Q: What does harmonic transition-state theory on rev-vdW-DF2 give for the reaction CCHCH(O)CHCCC* → CCHCH(O)CHCC* + C* on Ru(10-11) (remark: this method missed its lab check on barriers)?
A: The log10 of the forward rate constant in s⁻¹ at 200 °C is -1.2, the log10 of the forward rate constant in s⁻¹ at 300 °C is 1.3, the log10 of the forward rate constant in s⁻¹ at 400 °C is 3.1 and the 300 °C reverse rate constant per site at unit coverages, log10(k/s⁻¹) is -5.9.